Calculated properties

MgLuAlO4 [R3m], (11-20) surface, 5.0 Å film / r2SCAN+D3(BJ) / E_vac − E_CBM 1.80 eV
InAl8 [I4/mmm], (100) surface, 17.6 Å film / r2SCAN / electronic DOS in a window of about ±0.2 eV centered on the Fermi energy 0.400 states/eV per atom
Mg5Zn2In [Fmmm], Sn substituting for In, 1 in 4 / r2SCAN / ΔE_sub -0.05 eV
monoclinic C₃N₆Sc₂ [C2/m], neutral oxygen in an interstitial position, 33-atom cell, chemical potentials of the pure elements / SevenNet-l3i5 (machine-learned potential) / formation energy E_f 0.38 eV
trigonal C₄Si₂TaTi₅ [P3̄m1], neutral missing titanium atom (site 3 of 3), 48-atom simulation cell / r2SCAN / electronic DOS in a window of about ±0.4 eV centered on the Fermi energy 0.333 states/eV per atom
orthorhombic O₄VW [Pmn2₁] / r2SCAN+rVV10 / electronic DOS in a window of about ±0.4 eV centered on the Fermi energy 0.312 states/eV per atom / near-E_F spin polarization 44.32 % / largest atomic spin magnetic moment 1.712 μ_B
orthorhombic Al₄CrHf [Pmma], (001) surface, t_film = 19.7 Å / PBEsol / total magnetic moment per atom 0.22 μ_B/atom
trigonal AuCu₃Sn₄ [P3̄m1], (101̄0) surface, t_film = 10.8 Å / PBEsol (remark: doubtful) / electronic DOS in a window of about ±0.2 eV centered on the Fermi energy 0.459 states/eV per atom
cubic Co₃Ni [Pm3̄m], (111) surface, t_film = 4.0 Å / MEAM (force field) / surface formation energy 1.76 J m-2
orthorhombic AsAu₂BaPSr [C222₁] / PBEsol (remark: doubtful: it relaxed to a cell whose proportions differ from the given one's by over 8%) / average volume per atom 24.7 Å³/atom
L10 IrV, vanadium-site tantalum, 1-in-16 replacement / PBEsol / ΔE_sub -0.18 eV
FrK2H3 [P-3m1] / PET-MAD-S 1.6+D3(BJ) (machine-learned potential) / average volume per atom 26.1 Å³/atom